DFT results

formula & space group & method & plasma frequency [eV] & rms Fermi velocity [×10⁵ m/s] & resistivity times mean free path [×10⁻¹⁶ Ω m²] & lowest plasma frequency [eV] & highest plasma frequency [eV] & resistivity times mean free path along best axis [×10⁻¹⁶ Ω m²] \\
\hline
PtSe4 & P21/c & r2SCAN+rVV10 & 1.61 & 3.35 & 66.3 & 1.39 & 1.71 & 59.5 \\
ScPt6Ga & P4/mmm & r2SCAN & 4.45 & 4.14 & 11.2 & 4.34 & 4.50 & 11.0 \\